First-principles data

the gas-phase reaction Al(N(CH3)2)Cl2 → Al(N(CH3)2)Cl + Cl was studied in RPBE//PBE0-D3(BJ) (remark: not checked against measurements), where its reaction enthalpy at 298 K equals 451.5 kJ mol⁻¹. the gas-phase reaction LaCl3 + NH3 → LaCl2(NH2) + HCl was studied in PBE0-D3(BJ) (remark: not checked against measurements), where its reaction enthalpy at 298 K equals 118.7 kJ mol⁻¹ and its reaction entropy at 298 K and 1 bar equals 4 J/(mol K). Within ωB97M(2)//PBE0-D3(BJ), the gas-phase reaction Si5H12 + HF → Si(SiH3)3F + SiH4 (remark: not checked against measurements) is found to have a reaction enthalpy at 298 K of -86.8 kJ mol⁻¹. Within CCSD(T)//PBE0-D3(BJ), the gas-phase reaction ZnHPh → Zn + C6H6 (remark: not checked against measurements) is found to have a reaction enthalpy at 298 K of -20.9 kJ mol⁻¹. the gas-phase reaction CF2O → CFO + F was studied in optB88-vdW//PBE0-D3(BJ), where its reaction enthalpy at 298 K equals 510.9 kJ mol⁻¹. the gas-phase reaction Si(OCH3)3(CH2CH2CH3) + Si(OH)3(Si(OH)3) → Si(OCH3)2(Si(OH)3)(CH2CH2CH3) + Si(OH)3(OCH3) (second reactant: a molecular model of an oxygen vacancy, which is an Si-Si bond; surface modeled: silica) was studied in PW6B95-D3(BJ)//ωB97X-D3(BJ) (remark: not checked against measurements), where its enthalpy of reaction at 298 K equals -1.6 kJ mol⁻¹. Within ωB97M-V//PBE0-D3(BJ), the gas-phase reaction HiPr-amd → CH3CH(CH3)NHC(CH3)NCHCH3 + CH3 (HiPr-amd: N,N'-diisopropylacetamidine) (remark: not checked against measurements) is found to have a reaction enthalpy at 298 K of 315.5 kJ mol⁻¹. Within r²SCAN-D4//ωB97X-D3(BJ), the gas-phase formation of Rh(SiH3)Cl2 and SiH3Cl from RhCl3 and Si2H6 by silylation (remark: not checked against measurements; a ground state's spin is unsure) is found to have an enthalpy of reaction at 298 K of -174.2 kJ mol⁻¹.